## TaON (P21)
r²SCAN results
magnetic moment: 0.0 μB/atom

## Pb₂HgO₂Cl₂ (No. 12)
HSE06+D3 results
magnetic moment: 0.0 μB/atom

## TlCuBeSe2 (Cccm)
r2SCAN+rVV10 results
magnetic moment: 0.0 μB/atom

## TbNi₄Ga (No. 216)
r²SCAN results
remark: 4f moments left out
magnetic moment: 0.0 μB/atom

## NaSi (C2/c)
r²SCAN results
magnetic moment: 0.0 μB/atom

## LaPdSn (Pnma)
r2SCAN+rVV10 results
magnetic moment: 0.0 μB/atom

## CsCu₂NbTe₄ (No. 28)
r2SCAN+rVV10 results
magnetic moment: 0.0 μB/atom

## TiS₃ (No. 11)
vdW-DF-cx results
magnetic moment: 0.0 μB/atom

## Lu₃Mg₂Sb₃O₁₄ (No. 166)
r²SCAN results
magnetic moment: 0.0 μB/atom

## K₃YSi₂O₇ (No. 194)
r²SCAN results
magnetic moment: 0.0 μB/atom

## KSi(CN₂)N (No. 29)
r²SCAN results
magnetic moment: 0.0 μB/atom

## rutile CrO₂
r²SCAN results
magnetic moment: 0.7 μB/atom
expt.: saturation moment per atom 0.677 μB

## KVO₂(OH)₂ (No. 43)
r²SCAN results
magnetic moment: 0.0 μB/atom

## Sr3Br5Cl (P4/nmm)
r2SCAN+rVV10 results
magnetic moment: 0.0 μB/atom

## CaPb₂I₆ (No. 166)
rev-vdW-DF2 results
magnetic moment: 0.0 μB/atom

## NbOCl₂F (No. 113)
r2SCAN+rVV10 results
magnetic moment: 0.0 μB/atom

## Th₂TcCuSb₄ (No. 115)
GGA-PBEsol results
magnetic moment: 0.0 μB/atom

## La3ThCN3 (Pm-3m)
r²SCAN results
magnetic moment: 0.0 μB/atom

## CsBaNi4As4 (P4/mmm)
GGA-PBE results
magnetic moment: 0.0 μB/atom

## PtSnSb (P213)
GGA-PBEsol results
magnetic moment: 0.0 μB/atom

## KAgBr₃ (No. 167)
r2SCAN+rVV10 results
magnetic moment: 0.0 μB/atom

## La3Nb2N6 (I4/mmm)
r²SCAN results
magnetic moment: 0.0 μB/atom

## AcCuPb (No. 194)
r²SCAN results
magnetic moment: 0.0 μB/atom

## CuAl₂Te₃Cl (No. 8)
HSE06+D3 results
magnetic moment: 0.0 μB/atom